Calculated properties

formula	space group	case	theory	remark	work function [eV]
pyrite-type PdSb2(001) slab	-	slab thickness = 12.9 Å	rev-vdW-DF2	-	4.7
AgAl(11-20) slab	P-6m2, hexagonal	slab thickness = 5.8 Å	revPBE+D3(BJ)	-	3.9
PtNiGe2(100) slab	Pmn2_1, orthorhombic	slab thickness = 5.4 Å	WC	-	4.6
V3RuCo2Si3(100) slab	Imm2, orthorhombic	slab thickness = 3.9 Å	PBEsol	-	4.5
ordered Zr0.5Ti0.5Te2	P2/m, monoclinic	atomically thin sheet, 2 monolayers	PBE+D3(BJ)	-	4.9
Sr2CuO3	Immm	(010) surface, 3.9 Å film	PBEsol	-	3.4
NiSi	-	(001) film, about 11 Å thick	PBEsol	-	4.5
W2MoSi6(001) slab	Fmmm, orthorhombic	slab thickness = 6.8 Å	PBE	-	4.3
LiNb2O5(010) slab	Pmmn, orthorhombic	slab thickness = 12.1 Å	r²SCAN	-	3.1
TaN	-	film, in (11-20) orientation,, t ≈ 10 Å, outermost Ta atoms replaced with V	PBE	-	4.1
ordered TaS0.5Se1.5	R3m, rhombohedral	atomically thin sheet, 1 layer thick	LDA	-	5.8
SrAuSi3	I4mm	(100) surface, 6.6 Å film	r²SCAN	-	4.0
ZrS(10-10) slab	P6_3/mmc, hexagonal	slab thickness = 8.7 Å	PBEsol	-	3.7
AlSb	-	(100) film, about 14 Å thick, with As for the outermost Sb	LDA	-	4.4
HfTe2	-	Bi incorporated on the Te sublattice (Bi_{Te}) in a sheet, 1 in every 24 substituted	PBE	-	4.8
TaC	-	film, in (110) orientation,, t ≈ 8 Å, outermost Ta atoms replaced with Nb	r²SCAN	-	4.0
IrPt	C2/m	(100) surface, 9.0 Å film	PBE	-	5.6
ThCo2As2(100) slab	P4/nmm, tetragonal	slab thickness = 6.2 Å	PBEsol	-	4.0
NiAg	-	(110) film, about 8 Å thick	PBE	-	4.7
Hg2PBr	R3m	sheet, 1 layer	PBE+D3(BJ)	doubtful	3.9
TiNbP2(100) slab	Imm2, orthorhombic	slab thickness = 5.0 Å	PBEsol	-	4.3
NiCu2	I4/mmm	(001) surface, 10.6 Å film	PBEsol	-	4.8
CoNiGeSi	Pmn21	(010) surface, 10.5 Å film	r²SCAN	-	4.7
TaS2	-	atomically thin sheet	PBE	-	5.9